Simulation summary

With r2SCAN, we obtain for LaY2Mg2 in Cmcm a net moment of 0.0 μB/atom.

With r2SCAN+rVV10, we obtain for Ag2SnTe2Se in Cmc21 a rms displacement at 298 K (Te, a) of 0.143 Å, a rms displacement at 298 K (Te, b) of 0.172 Å, a rms displacement at 298 K (Te, c) of 0.171 Å, a rms displacement at 298 K (Se, a) of 0.170 Å, a rms displacement at 298 K (Se, b) of 0.130 Å and a rms displacement at 298 K (Se, c) of 0.124 Å.